Simulation summary

r2SCAN run on gold gallium silicide (Au6GaSi) (P-1, no. 2) finished: Bader partial charge averaged over Au sites = -0.31 e, Bader partial charge averaged over Ga sites = 0.76 e, Bader partial charge averaged over Si sites = 1.09 e
HSE06 run on lithium ruthenium hydride (Li3RuH7) (P4_2/mnm, no. 136) finished: theoretical E_g (direct) = 3.86 eV, theoretical E_g^SOC = 3.82 eV
r2SCAN run on strontium palladium silicide (SrPdSi3) (I4mm, no. 107) finished: colour parameter L* = 73, a* value = 2, CIE 1976 b* coordinate = -3, metric chroma C*_ab = 4
r2SCAN run on lanthanum gold germanide (La3AuGe3) (Imm2, no. 44) finished: theoretical E_g = 0.00 eV
r2SCAN run on Ti2Pd3Al (Cmmm) finished: formation energy = -0.68 eV/atom
r2SCAN run on Ta10Ge6B (P-31m, no. 162) finished: main component V_zz of the EFG tensor at Ge = 8.88 ×10²¹ V/m², Ge quadrupolar asymmetry parameter η_Q = 0.86, Ge quadrupolar coupling constant C_Q (absolute value) = 42.1 MHz, highest NQR transition frequency for Ge = 6.58 MHz, main component V_zz of the EFG tensor at B = -0.24 ×10²¹ V/m², B quadrupolar asymmetry parameter η_Q = 0.00
r2SCAN run on intermetallic WRhIr2 (Ama2, no. 40) finished: V/N = 14.3 Å^3/atom
r2SCAN run on Pd3Cu2In2 (C2/m) finished: Pd 4d PDOS per atom integrated over occupied states = 9.4, centre of gravity of the occupied Pd 4d states with respect to the Fermi energy = -3.05 eV, Cu 3d PDOS per atom integrated over occupied states = 9.8, centre of gravity of the occupied Cu 3d states with respect to the Fermi energy = -2.71 eV, In 5s PDOS per atom integrated over occupied states = 1.1, centre of gravity of the occupied In 5s states with respect to the Fermi energy = -6.46 eV
r2SCAN run on silver bismuth fluoride (AgBiF5) (C2/c, no. 15) finished: pressure coefficient of the band gap dE_g/dP = 8.2 meV/GPa, theoretical hydrostatic deformation potential of the gap (dE_g/dlnV) = -0.45 eV, theoretical V(∂E_g^dir/∂V) = -0.75 eV, normalized volume derivative of the magnetic moment, (V/M)(dM/dV) = -0.24, hydrostatic bulk modulus = 55.1 GPa
r²SCAN+rVV10 run on Ca2GeSe4 (Ama2, no. 40) finished: m_h* (∥ a) = 0.70 m₀, hole effective mass along b = 1.0 m₀, c-axis hole mass m_h,c = 4.3 m₀
r2SCAN run on rubidium calcium neptunium oxide (Rb2CaNpO6) (Fm-3m, no. 225) finished: V/N = 16.3 Å^3/atom
r2SCAN run on AgIn2SbO6 (R3, no. 146) finished: Bader partial charge averaged over Ag sites = 0.65 e, Bader partial charge averaged over In sites = 1.99 e, Bader partial charge averaged over Sb sites = 2.99 e, Bader partial charge averaged over O sites = -1.27 e